crystal	space group	method	remark	result
Ti3CrFe4S8	P-3m1	SevenNet-l3i5 (machine-learned potential)	doubtful: it relaxed to a cell whose proportions differ from the given one's by over 8%	cell volume per atom 13.2 A^3/atom
orthorhombic ordered Al0.5Ga0.5Sb	Pmn2_1, orthorhombic	GGA-PBE	-	density 4.689 g/cm^3; average nearest-neighbor distance ⟨dNN⟩ 2.692 Å; lattice constant a 4.406 Å; unit-cell parameter b 8.811 Å; cell length c 6.207 Å; mean separation ⟨d⟩ between aluminum and its 4 closest neighbors 2.697 Å